Calculated properties

Compound	System	Method	Remark	Partial charge of the attacked tantalum from Bader analysis [e]	Atoms-in-molecules (AIM) net charge of the leaving oxygen [e]	Bader charge on the Br atom of the molecule [e]	net atomic charge of the transferred H from Bader analysis [e]
amorphous Ta2O5	reaction Ta-O + HBr → Ta-Br + H-O of one molecule with one Ta-O bond, at one 2.01 Å bond picked for a low transition state, with the attacked Ta bonded to 5 O, and the leaving O to 3 Ta at angles of 100° and 141° to the bond, at the transition state	r²SCAN+rVV10	a learned potential made the glass; the attacked bond doesn't fully break	2.90	-1.28	-0.34	0.35